Simulation summary

1. WSnO4 (P213), In substituting for Sn, 1 in 4: PBE0 theoretical gap between filled and empty levels 2.300 eV, net spin moment of the cell 1 μB, largest spin moment on one atom 0.484 μB
2. trigonal Hf3ZrS2Se6 (P3m1), bromine substitutional on sulfur (site 1 of 2), 1-in-8 replacement: LDA theoretical gap between filled and empty levels 0.000 eV
3. tetragonal SrCuF4 (I4/mcm): LMBJ theoretical gap between filled and empty levels 4.426 eV
4. Cd4Hg2SSe5 (R3), Al substituting for Hg (site 1 of 2), 1 in 4: BLYP theoretical gap between filled and empty levels 0.000 eV